| crystal | space group | system | method | energy relative to the unstrained cell [meV/atom] | uniaxial stress, positive in tension [GPa] |
|---|---|---|---|---|---|
| Ba2CaWO6 | C2/m | -2% uniaxial strain along [001] | PET-OMat-S (machine-learned potential) | 2.981 | -3.075 |